First-principles data

DFT-HSE06 run on FePt2Ni in No. 123, -1.5% strain applied along the [001] axis finished: computed Eg = 0.00 eV
DFT-HSE06 run on Cs2FeCdC6N6 in No. 225, external pressure of 2 GPa finished: computed Eg = 5.79 eV
DFT-HSE06 run on Hf5Pd3 in P4/mmm finished: computed Eg = 0.00 eV
WC run on Rb2AuH5 in I4mm finished: computed Eg = 1.68 eV
HISS run on ZrAg4 in No. 87 finished: computed Eg = 0.00 eV
DFT-HSE06 run on BaSrCa2Zn2Te6 in No. 38 finished: computed Eg = 2.20 eV
DFT-HSE06 run on CuAu-I ordered InGaAs2 in No. 115, +3% strain applied along the [001] axis finished: computed Eg = 0.51 eV [experimental value: Ga0.5In0.5As (alloy, F-43m): band gap = 0.72 eV (polycrystal, 300 K, direct, n = 5e16 to 2.5e18 cm-3, photoconductivity)]
DFT-r2SCAN run on OsPt5 in No. 65 finished: computed Eg = 0.00 eV